DFT results

compound & space group & functional & formation energy per atom [eV/atom] \\
\hline
Al2Ga2N2PAs & Fmm2 & SevenNet-l3i5 (machine-learned potential) & -0.44 \\